First-principles data

crystal & system & theory & remark & result \\
\hline
TiN(111), with a full layer of O in the places of the next N, and H on one O in three, carrying the product of O-H* + Ru(dmbd)(CO)3 → O-Ru(CO)3(dmbd·H)* & reaction Ru(CO)3(dmbd·H)* + H2 → Ru(CO)2(dmbd·H)(H2)* + CO, 0.93 nm² cell, gas at 10 Pa & transition-state theory on r2SCAN+rVV10 & not checked against measurements; a structure isn't fully relaxed & log10 of the backward rate constant (s⁻¹) at 250 °C 11.2; activation energy from the local Arrhenius slope for gaseous product desorption at 250 °C 0.25 eV; log10(ν$_{des}$ / s⁻¹) of the gaseous product at 250 °C 14.4; 250 °C desorption rate constant of the gaseous product, as log10(k/s⁻¹) 12.0 \\
non-crystalline HfO$_{2}$ with an areal fluorine density of 6.7 atoms nm⁻² & (cyclopentadienyl)tris(dimethylamido)hafnium adsorbed, supercell area of 1.19 nm² & HSE06-D3(BJ)//r2SCAN+rVV10 & not checked against measurements; one patch of a glass that a learned potential made; the slab has a lower form & molecular E$_{ads}$, negative for exothermic adsorption -2.43 eV \\
amorphous SiO$_{2}$ film surface with an areal OH density of 4.1/nm² & reaction O-H* + Ni(dmap)2 → O-Ni(dmap)* + Hdmap (Ni(dmap)2 = bis(1-dimethylamino-2-propoxo)nickel) at a full inhibitor layer of (dimethylamino)trimethylsilane (bound by SiMe3(NMe2) + H* → SiC3H9* + C2H7N; 2.8 per nm²), 10 Pa gas pressure, 1.45 nm² cell & transition-state theory on ωB97M-V//r2SCAN+rVV10 & not checked against measurements; crowded by its periodic images; from a constrained structure, not a true saddle; its electronic state is in doubt; one patch of a glass that a learned potential made; the slab has a lower form; with estimated vibrations & log k (base 10, k in s⁻¹) for the surface reaction from the adsorbed state at 250 °C -14.2 \\
amorphous Al2O3 with 7.2 OH per nm² & MoO2Br2 adsorbed on a full inhibitor layer of acetic acid (bound by AcOH + OH* → C2H3O2* + H2O; 5.4 per nm²), less one molecule per cell,, 1.11 nm² cell & HSE06-D3(BJ)//r2SCAN+rVV10 & not checked against measurements; one patch of a glass that a learned potential made; the reference layer relaxed to a lower form; the slab has a lower form & molecular E$_{ads}$, negative for exothermic adsorption -1.25 eV \\
(2×2) oxygen-covered Ru(0001) surface (¼ ML in threefold hcp sites) & reaction MoCl5 → MoCl4* + Cl*, supercell area of 1.01 nm² & r2SCAN+rVV10 & - & transition-state Bader charge of the reacting Ru atom 0.36 e; transition-state Bader charge of the reacting Mo atom 1.77 e; transition-state Bader charge of the reacting Cl atom -0.43 e \\
wurtzite CoO(0001) with 5.7 bridging OH per nm² (a model of cobalt's native oxide) & reaction O-H* + Ru(tmm)(CO)3 → O-Ru(CO)3(tmm·H)* (Ru(tmm)(CO)3 = tricarbonyl(trimethylenemethane)ruthenium) at a full inhibitor layer of (dimethylamino)trimethylsilane (bound by SiMe3(NMe2) + H* → SiC3H9* + C2H7N; 2.8 per nm²), less one molecule per cell,, 1.40 nm² cell & optB88-vdW//r2SCAN+rVV10 & not checked against measurements; this method nearly closes the oxide's gap & transition-state energy referenced to the reactants at infinite separation 0.59 eV; energy barrier with respect to the adsorbed state 1.55 eV; ΔE$_{TS}$, inhibited minus uninhibited surface, each at its best site 0.43 eV; reaction energy before product desorption, relative to the separated reactants -0.55 eV \\
Si(100)(2×1) saturated with one OH/H pair per dimer (all OH on one side of the row) & RuO4 adsorbed, supercell area of 1.18 nm² & optB88-vdW//r2SCAN+rVV10 & not checked against measurements; a lower, reacted state exists; an electron probably moves on adsorption & molecular E$_{ads}$, negative for exothermic adsorption -0.81 eV \\
bare molybdenum(110) & reaction CoCp(CO)2 → C7H4CoO2* + H* (by C-H scission; CoCp(CO)2 = dicarbonyl(cyclopentadienyl)cobalt), 10 Pa gas pressure, 1.12 nm² cell & transition-state theory on rev-vdW-DF2//r2SCAN+rVV10 & this method missed its lab check on sticking probabilities; with estimated vibrations & log10 of the backward rate constant (s⁻¹) at 250 °C 6.3; log10 γ (γ = reaction probability per collision) at 250 °C 0.0 \\
hydroxylated (0001) surface of hexagonal La$_{2}$O$_{3}$ with 10.0 OH groups per nm² & reaction Ru(tmm)(CO)3 → RuC7H6O3* (in which the surface's O-H bond parts; Ru(tmm)(CO)3 = tricarbonyl(trimethylenemethane)ruthenium) at a full inhibitor layer of aniline (bound by aniline + OH* → C6H6N* + H2O; 3.3 per nm²), less one molecule per cell,, supercell area of 1.20 nm² & rev-vdW-DF2//r2SCAN+rVV10 & not checked against measurements; other bonds change too; the slab has a lower form; the surface has many forms, and lower ones may exist & reaction energy before product desorption, relative to the separated reactants -0.49 eV \\
bare tungsten(110) & reaction Mo(MeCp)(CO)2(NO) → O* + C8H7MoNO2* (Mo(MeCp)(CO)2(NO) = dicarbonyl(methylcyclopentadienyl)(nitrosyl)molybdenum) at a full inhibitor layer of aniline (bound by aniline → C6H6N* + ½ H2; 2.7 per nm²), supercell area of 1.48 nm² & r2SCAN+rVV10 & not checked against measurements; a product has no bond to the surface, and might desorb & reaction energy before product desorption, relative to the separated reactants -2.69 eV \\
β-Si$_{3}$N$_{4}$(0001) surface with 6.0 Cl atoms and 6.0 NH groups per nm² & reaction N-H* + HfCl4 → N-HfCl3* + HCl, 10 Pa gas pressure, 1.50 nm² cell & transition-state theory on r2SCAN+rVV10 & this method missed its lab check on sticking probabilities; a lower path may exist; with estimated vibrations & log10(A / s⁻¹) for the reaction from the adsorbed state at 250 °C 11.8; log k (base 10, k in s⁻¹) for the surface reaction from the adsorbed state at 250 °C -22.8 \\
pristine NiAl(110) & reaction Hf(NMe2)4 → Hf(NMe2)3* + NMe2* (Hf(NMe2)4 = tetrakis(dimethylamido)hafnium) at a full inhibitor layer of butanethiol (bound by BuSH → C4H9S* + ½ H2; 6.5 per nm²), less one molecule per cell,, 10 Pa gas pressure, 0.92 nm² cell & transition-state theory on r2SCAN+rVV10 & not checked against measurements; a lower path may exist; a surface atom is drawn up, over an unknown barrier; an inhibitor lifts off the surface, over an unknown barrier; an unconfirmed saddle; includes a rearrangement of the surface; the inhibitors move aside, over an unknown barrier; the reference layer relaxed to a lower form; with estimated vibrations & Arrhenius activation energy of the reaction from the adsorbed state at 250 °C 2.68 eV; log10(A / s⁻¹) for the reaction from the adsorbed state at 250 °C 8.5; log k (base 10, k in s⁻¹) for the surface reaction from the adsorbed state at 250 °C -17.3; log10 of the site-normalised forward rate (s⁻¹) at 250 °C, reverse step neglected -25.2 \\
bare Cu(111) & reaction [C6H6N]* + Si(NCO)4 → NCO* + [C6H6N]Si(NCO)3 at a full inhibitor layer of aniline (bound by aniline → C6H6N* + ½ H2; 5.4 per nm²), less one molecule per cell,, 1.48 nm² cell, gas at 10 Pa & transition-state theory on rev-vdW-DF2//r2SCAN+rVV10 & not checked against measurements; a higher saddle may lie on the way; a lower path may exist; an inhibitor lifts off the surface, over an unknown barrier; an unconfirmed saddle; its electronic state is in doubt; the true top may be higher; with estimated vibrations & Arrhenius activation energy of the reaction from the adsorbed state at 250 °C 1.17 eV; log k (base 10, k in s⁻¹) for the surface reaction from the adsorbed state at 250 °C 0.5; log10 of the backward rate constant (s⁻¹) at 250 °C -1.8; log10 γ (γ = reaction probability per collision) at 250 °C -14.4 \\